rev-vdW-DF2 gives Mo(C6H6)2 adsorbed on Mo(321) precovered with 10.8 NH per nm² (1.67 nm² cell) (remark: this method missed its lab check on clean surfaces; an adsorbed state may be short-lived; it may split as it lands) an adsorption energy (negative if bound) of -0.57 eV. RPBE//rev-vdW-DF2 predicts that atomic Cl adsorbed on Si-terminated Mo3Si(110) precovered with 14.8 Si per nm² (1.35 nm² cell) (remark: the same calculation in rev-vdW-DF2 missed its lab check on clean surfaces; the surface itself rearranges; the layer rearranges into a higher form than its reference, and a lower one may exist; the layer has a lower arrangement that the search missed) has an adsorption energy (negative if bound) of -3.03 eV and a change in adsorption energy from the clean surface (positive if weaker) of -0.16 eV. ωB97M-V//r2SCAN+rVV10 predicts that RuCp2 adsorbed on fluorinated α-Al2O3(0001), with 5.1 terminal F and 5.1 bridging F per nm² (coverage 0.73 per nm², intact) (remark: not checked against measurements; a bond of the surface opens) has an adsorption energy (negative if bound) of -1.24 eV. HSE06-D3//r2SCAN+rVV10 gives SiH3(NMe2) adsorbed on Si(100)-(2×1), with one Br on each dimer atom (coverage 0.85 per nm², intact) (remark: not checked against measurements) an adsorption energy (negative if bound) of -0.42 eV. HSE06-D3//r2SCAN+rVV10 predicts that EtSH adsorbed on amorphous Ta2O5 with 4.7 OH per nm² (molecular adsorbate, areal density 0.79 nm⁻²) (remark: not checked against measurements; one small patch, and a learned potential made the glass; the surface is metastable, as it has a lower form) has an adsorption energy (negative if bound) of -1.03 eV. r2SCAN+rVV10 gives NH2 on AlN(0001) with the top Al atoms 75% OH- and 25% H2O-covered (molecular adsorbate, areal density 1.00 nm⁻²) (remark: not checked against measurements; the slab has an unscreened polarization field; the surface is metastable, as it has a lower form) an adsorption energy (negative if bound) of -0.49 eV. RPBE-D3//r2SCAN+rVV10 predicts that C2H6 adsorbed on single-layer WS2 without a substrate (molecular adsorbate, areal density 0.72 nm⁻²) (remark: not checked against measurements) has an adsorption energy (negative if bound) of -0.25 eV. r2SCAN+rVV10//rev-vdW-DF2 gives CH3 adsorbed on a silicon-terminated NbSi2(10-12) slab precovered with 16.3 fluorine atoms per nm² (slab area 1.53 × 10⁻¹⁴ cm² per cell) (remark: the same calculation in rev-vdW-DF2 missed its lab check on clean surfaces; the surface itself rearranges; the layer rearranges into a higher form than its reference, and a lower one may exist; the layer has a lower arrangement that the search missed; may include a further rebuilding of the surface) an adsorption energy (negative if bound) of -2.22 eV and a change in adsorption energy from the clean surface (positive if weaker) of 0.30 eV. rev-vdW-DF2 predicts that SnCl4 on a distorted clean cubic TaN(100) surface (molecular adsorbate, areal density 0.65 nm⁻²) (remark: the same calculation in r2SCAN+rVV10 missed its lab check; partly dissociated, with a bond stretched by over 18%; the thin slab distorts; the surface is metastable, as it has a lower form; at best metastable, as a reacted form is lower in r2SCAN+rVV10) has an adsorption energy (negative if bound) of -6.25 eV. optB88-vdW//rev-vdW-DF2 gives CoCl2 on the Co/Si-terminated (100) surface of CoSi at an initial H coverage of 15.4 atoms nm⁻² (slab area 1.17 × 10⁻¹⁴ cm² per cell) (remark: the same calculation in rev-vdW-DF2 missed its lab check on clean surfaces) an adsorption energy (negative if bound) of -2.76 eV and a change in adsorption energy from the clean surface (positive if weaker) of 1.09 eV. RPBE//rev-vdW-DF2 predicts that AlBr adsorbed on the ZrAl3(110) surface, D0₂₃ structure, Al-terminated (remark: the same calculation in rev-vdW-DF2 missed its lab check; some starts fell apart, so it may be short-lived) has an adsorption energy (negative if bound) of -1.64 eV and a formation energy (against Al(s), HBr(g) and H2(g)) of -1.33 eV. rev-vdW-DF2 gives CF2(ads) on clean Ru(10-10) (molecular adsorbate, areal density 1.09 nm⁻²) (remark: the same calculation in r2SCAN+rVV10 missed its lab check; at best metastable, as a reacted form is lower in r2SCAN+rVV10) an adsorption energy (negative if bound) of -2.75 eV. optB88-vdW//rev-vdW-DF2 gives CH3 adsorbed on Al/Co-terminated CoAl(110) precovered with 17.6 Co per nm² (0.91 nm² cell) (remark: the same calculation in rev-vdW-DF2 missed its lab check on clean surfaces) an adsorption energy (negative if bound) of -2.33 eV and a change in adsorption energy from the clean surface (positive if weaker) of -0.15 eV. rev-vdW-DF2//r2SCAN+rVV10 predicts that bare m-ZrO2(001) with adsorbed PH3 (molecular adsorbate, areal density 0.93 nm⁻²) (remark: not checked against measurements; the surface is metastable, as it has a lower form) has an adsorption energy (negative if bound) of -0.76 eV. optB88-vdW//rev-vdW-DF2 gives HI adsorbed on Ir(111) precovered with 3.1 acac per nm² (1.61 nm² cell, acac: acetylacetonate) (remark: the same calculation in rev-vdW-DF2 missed its lab check on clean surfaces; the layer has a lower arrangement that the search missed; the search may have missed a lower arrangement of the layer) an adsorption energy (negative if bound) of -0.32 eV. optB88-vdW//rev-vdW-DF2 gives CuI adsorbed on θ-CuAl2(001), Al termination, Al precoverage 15.7 nm⁻² (slab area 1.46 × 10⁻¹⁴ cm² per cell) (remark: the same calculation in rev-vdW-DF2 missed its lab check on clean surfaces; the surface itself rearranges; it may split as it lands) an adsorption energy (negative if bound) of -3.40 eV and a change in adsorption energy from the clean surface (positive if weaker) of -0.22 eV. rev-vdW-DF2 gives (CH3)2NNH2 adsorbed on the Rh(111) surface with 1.9 preadsorbed EtCp ligands per nm² (slab area 1.57 × 10⁻¹⁴ cm² per cell) (remark: this method missed its lab check on clean surfaces) an adsorption energy (negative if bound) of -1.18 eV. RPBE//rev-vdW-DF2 gives Cl atom on Ni-terminated δ-Ni2Si(100) with axes b < a < c and a SiCl precoverage of 5.7 nm⁻² (slab area 1.05 × 10⁻¹⁴ cm² per cell) (remark: the same calculation in rev-vdW-DF2 missed its lab check on clean surfaces; the layer rearranges into a higher form than its reference, and a lower one may exist) an adsorption energy (negative if bound) of -2.73 eV and a change in adsorption energy from the clean surface (positive if weaker) of 0.35 eV. ωB97M-V//r2SCAN+rVV10 gives InMe3 adsorbed on hydroxylated tetragonal SrTiO3(001), SrO-ended, with 3.3 OH that bridge two Sr and 3.3 lattice OH per nm² (coverage 0.83 per nm², intact) (remark: not checked against measurements; the real surface's reconstruction is left out; the surface is metastable, as it has a lower form; a bond of the surface opens) an adsorption energy (negative if bound) of -1.72 eV. optB88-vdW//rev-vdW-DF2 predicts that CH3N(CH3)CH2CHCH2 on the Al-terminated (10-11) surface of Ni2Al3 (remark: the same calculation in rev-vdW-DF2 missed its lab check) has an adsorption energy (negative if bound) of -2.70 eV and a formation energy (against CH4(g), NH3(g) and H2(g)) of 2.60 eV. optB88-vdW//rev-vdW-DF2 gives SiCl2F2 on the Ni/Si-terminated NiSi(010) surface (b < a < c setting) (remark: the same calculation in rev-vdW-DF2 missed its lab check) an adsorption energy (negative if bound) of -0.41 eV and a formation energy (against HF(g), SiH4(g), HCl(g) and H2(g)) of -4.70 eV. optB88-vdW//rev-vdW-DF2 predicts that ScCp2Cl adsorbed on Al/Sc-terminated Al3Sc(111) precovered with 6.9 Cl per nm² (slab area 2.03 × 10⁻¹⁴ cm² per cell) (remark: the same calculation in rev-vdW-DF2 missed its lab check on clean surfaces; an adsorbed state may be short-lived) has an adsorption energy (negative if bound) of -1.35 eV and a change in adsorption energy from the clean surface (positive if weaker) of 0.16 eV. optB88-vdW//rev-vdW-DF2 predicts that CH3 adsorbed on Al/Rh-terminated RhAl(110) precovered with 15.8 Rh per nm² (1.01 nm² cell) (remark: the same calculation in rev-vdW-DF2 missed its lab check on clean surfaces) has an adsorption energy (negative if bound) of -2.26 eV and a change in adsorption energy from the clean surface (positive if weaker) of -0.43 eV. rev-vdW-DF2 gives N(CH3)3 on the Al-terminated (100) surface of NiAl (remark: this method missed its lab check) an adsorption energy (negative if bound) of -1.19 eV and a formation energy (against CH4(g), NH3(g) and H2(g)) of 1.43 eV. optB88-vdW//rev-vdW-DF2 gives CH2CHCHCCH2 adsorbed on Al/Cu-terminated η2-CuAl (001) (b < c < a axis convention) (remark: the same calculation in rev-vdW-DF2 missed its lab check) an adsorption energy (negative if bound) of -2.66 eV and a formation energy (against CH4(g) and H2(g)) of 4.43 eV. RPBE-D3//r2SCAN+rVV10 predicts that PH3 adsorbed at the bare (110) facet of GaSb (molecular adsorbate, areal density 0.63 nm⁻²) (remark: the same calculation in r2SCAN+rVV10 missed its lab check) has an adsorption energy (negative if bound) of -0.59 eV. rev-vdW-DF2 predicts that O2 adsorbed at the bare (100) facet of TaC (molecular adsorbate, areal density 0.78 nm⁻²) (remark: the same calculation in r2SCAN+rVV10 missed its lab check; at best metastable, as a reacted form is lower in r2SCAN+rVV10) has an adsorption energy (negative if bound) of -2.92 eV. HSE06-D3//r2SCAN+rVV10 predicts that octafluorocyclobutane adsorbed on hydroxylated monoclinic HfO2(001), with 7.6 bridging OH per nm² (molecular adsorbate, areal density 0.95 nm⁻²) (remark: not checked against measurements) has an adsorption energy (negative if bound) of -0.38 eV. RPBE//rev-vdW-DF2 gives TaBr5 adsorbed on Al-terminated Al3Ta(110) precovered with 17.2 Al per nm² (1.4 nm² cell) (remark: the same calculation in rev-vdW-DF2 missed its lab check on clean surfaces) an adsorption energy (negative if bound) of 0.11 eV and a change in adsorption energy from the clean surface (positive if weaker) of 1.03 eV. ωB97M-V//r2SCAN+rVV10 gives AsH3 adsorbate on the (110) face of fluorinated rutile TiO2, 5.2 terminal F/nm² and 5.2 bridging F/nm² (molecular adsorbate, areal density 0.87 nm⁻²) (remark: not checked against measurements; depends on the slab's thickness; the surface is metastable, as it has a lower form) an adsorption energy (negative if bound) of -0.21 eV. r2SCAN+rVV10 predicts that acetylacetone (enol) adsorbed on fluorinated wurtzite ZnO(0001), with 5.6 bridging F per nm² (coverage 0.92 per nm², intact) (remark: not checked against measurements; the slab has an unscreened polarization field; a bond of the surface opens) has an adsorption energy (negative if bound) of -1.82 eV. optB88-vdW//rev-vdW-DF2 gives adsorbed I atom on the Si-terminated (011) surface of IrSi (cell axes b < a < c) carrying 5.1 preadsorbed F per nm² (slab area 1.57 × 10⁻¹⁴ cm² per cell) (remark: the same calculation in rev-vdW-DF2 missed its lab check on clean surfaces) an adsorption energy (negative if bound) of -2.44 eV and a change in adsorption energy from the clean surface (positive if weaker) of 0.12 eV.